Calculated properties

When the band of the Si-O stretch of OH bonded to Si (mixed with the motion of the slab's own bonds; the 3rd highest in wavenumber of 3 such; one mode per cell) at the reacting site after the step O-H* + HfCl4 → O-HfCl3* + HCl on amorphous SiO₂ slab bearing 4.1 OH per square nanometer of surface (1.5 nm² cell) is calculated with r²SCAN+rVV10 (remark: one small patch, and a learned potential made the glass; the product may have lower forms), the bond length averaged over the stretching bonds is 1.623 angstrom, the Cartesian IFC between the bonded atoms in the bond direction is 27.2 eV/Å² and the relative contribution of the named vibration to the band is 63 %.